Simulation summary

[B3LYP-D4/C-PCM] first intermediate on the reaction path for Ti–O cleavage by HF2⁻(aq) in TiO2 modeled as the Ti(OH)3-OTi(OH)3 cluster, 2 further explicit waters, etchant at 1 mol/L, a path on which the metal first binds the new group; at this point: with the bond whole and a new group other than water on the metal: titanium–oxygen separation along the bond to the leaving group = 1.825 Å, length of the new Ti-F bond = 1.850 Å, bond angle between the newly attached and departing groups = 96 degrees
[ωB97X-D3(BJ)] the gas-phase protolysis TiF4 + CH3C(O)OH → Ti(CH3C(O)O)F3 + HF: new Ti–O bond length in the first product = 1.99 Å, Mayer bond order of the new Ti-O bond in the first product = 1.14, first product's Hirshfeld charge on titanium = 0.74 e, H–F internuclear separation for the new bond in the second-listed product = 0.93 Å, Mayer bond order of the new H-F bond in the second product = 0.97
[B3LYP-D4/C-PCM] the second intermediate in the aqueous cleavage of the Ti-O bond of TiF3-OSi(OH)3 (a cluster model of a silicate of Ti) by HF with H3O⁺, 3 further explicit waters, etchant at 1 mol/L, its parts already together, a path on which the metal first binds the new group; at this point: with the bond whole and a new group other than water on the metal: titanium–oxygen separation along the bond to the leaving group = 2.300 Å
[B3LYP-D4/C-PCM] transition state 1 in the aqueous-phase Ti–O scission of the TiO2 model cluster Ti(OH)2F-OTi(OH)3 by HF, 3 further explicit waters, etchant at 1 mol/L, a path on which the metal first binds the new group; at this point: Ti-F forms: titanium–oxygen separation along the bond to the leaving group = 1.799 Å, absolute value of the imaginary frequency = 133 cm⁻¹, forming Ti–F bond distance = 2.740 Å, angle between the forming bond and the leaving-group bond = 81 degrees